{"compound": "IGZO", "space_group": "#10", "system": "complex formed by Li at the Zn position and W at the In position, Ga and Zn ordered in rows, charge 0, spin 1, on the In site with 6 O at a mean 2.19 Å, about C1 symmetry, nucleus: W with 6 O at 1.98 to 2.13 Å, part of the defect and with the most spin", "method": "HSE06", "remark": "transition-metal guests' couplings missed their lab check; sensitive to the k-mesh; much of the isotropic part may be the PAW potential's error; the PAW potential made test molecules' isotropic parts too large; rough, as it's sensitive to the k-mesh; the orbital term is left out, and may be large; the isotropic part lacks core polarization; in a test radical the isotropic part was over 25% off the all-electron value", "tungsten-183 principal hyperfine parameter of least magnitude [MHz]": -73.2, "principal ¹⁸³W hyperfine coupling constant (second largest in magnitude) [MHz]": -121, "¹⁸³W hyperfine coupling Azz (principal component with the largest absolute value) [MHz]": -124}